First-principles data

| compound | space group | case | theory | remark | result |
|---|---|---|---|---|---|
| B4P3Bi | Amm2 | - | DFT-PBEsol | - | density of states within about 0.2 eV of the Fermi level 0.030 states/eV per atom; shear modulus (Hill average) 113.5 GPa; Young's modulus (Hill average) 267.5 GPa; Poisson's ratio (Hill average) 0.179; longitudinal speed of sound in a polycrystal 7.386 km/s; transverse speed of sound in a polycrystal 4.620 km/s |
| VZrS2Se2 | P-3m1 | at 1 GPa | rev-vdW-DF2 | doubtful: the average over energy may be far from the value at the Fermi level itself, and can even change the other way | density of states within about 0.2 eV of the Fermi level 0.353 states/eV per atom; spin polarisation near the Fermi level 43.77 % |
| Zr3Pt2Si4 | C2/m | +0.75% (010) biaxial strain | TASK | - | density of states within about 0.2 eV of the Fermi level 0.253 states/eV per atom |
| Al2TaC2 | C2/c | - | DFT-PBEsol | - | density of states within about 0.2 eV of the Fermi level 0.261 states/eV per atom; shear modulus (Hill average) 80.74 GPa; Young's modulus (Hill average) 210.6 GPa; Poisson's ratio (Hill average) 0.304; longitudinal speed of sound in a polycrystal 6.232 km/s; transverse speed of sound in a polycrystal 3.307 km/s |
| IrCo3 | Imm2 | - | DFT-r2SCAN | - | density of states within about 0.2 eV of the Fermi level 0.820 states/eV per atom; mean Fermi velocity 3.329 10⁵ m/s; spin polarisation near the Fermi level -41.37 %; largest spin moment on one atom 1.857 μB |
| Y2Co4Si3P | P4mm | in the ferromagnetic phase | SOGGA | - | density of states within about 0.2 eV of the Fermi level 0.621 states/eV per atom; spin polarisation near the Fermi level 15.10 %; largest spin moment on one atom 0.295 μB |
| Ta3Ag | Cmmm | at 8 GPa | optB88-vdW | - | density of states within about 0.2 eV of the Fermi level 0.760 states/eV per atom; mean Fermi velocity 4.231 10⁵ m/s |
| In2CuVS4 | Amm2 | - | DFT-HSE06 | - | density of states within about 0.2 eV of the Fermi level 0.040 states/eV per atom; spin polarisation near the Fermi level 53.87 %; largest spin moment on one atom 2.005 μB |
| Ti4GaC2S | P-6m2 | - | DFT-HSE06 | - | density of states within about 0.2 eV of the Fermi level 0.196 states/eV per atom |
| CuInSe2 | R-3m | +3% biaxial strain in the (0001) plane, other dimensions held | DFT-r2SCAN | - | density of states within about 0.2 eV of the Fermi level 0.477 states/eV per atom; mean Fermi velocity 4.012 10⁵ m/s; energy relative to the unstrained cell 18.93 meV/atom; mean in-plane stress, positive in tension 4.644 GPa |
| Ta5W3 | P4/mmm | - | DFT (LDA) | - | density of states within about 0.2 eV of the Fermi level 0.932 states/eV per atom |
| YFe2GeP | I4mm | uniaxial strain ε = +1.2% along [110] | v2-sregTM | - | density of states within about 0.2 eV of the Fermi level 0.530 states/eV per atom |
| RhAu5 | C2/m | - | DFT-HSE06 | - | density of states within about 0.2 eV of the Fermi level 0.406 states/eV per atom |
| Ag4Au5Zn | P2/m | uniaxial strain ε = +1% along [100] | DFT-HSE06 | - | density of states within about 0.2 eV of the Fermi level 0.243 states/eV per atom; energy relative to the unstrained cell 0.880 meV/atom; uniaxial stress, positive in tension 0.434 GPa |
| Fe3Zn | Immm | - | vdW-DF-cx | - | density of states within about 0.2 eV of the Fermi level 0.750 states/eV per atom; mean Fermi velocity 2.750 10⁵ m/s; spin polarisation near the Fermi level -0.60 %; largest spin moment on one atom 2.219 μB; energy relative to the Fm-3m structure -18.87 meV/atom |
| Nb2MoCrN4 | P-6m2 | - | DFT-r2SCAN | - | density of states within about 0.2 eV of the Fermi level 0.453 states/eV per atom |